S substituting for Al at the Σ5 (310)[001] symmetric tilt grain boundary in CsCl-type IrAl (one solute atom per 0.85 nm²) was studied in DFT (PBEsol) (remark: not checked against measurements; the solute relaxes over 1 Å off that site), where its ΔE_seg for the lowest-energy segregation site, bulk IrAl substitutional reference (negative = attractive) equals -2.22 eV.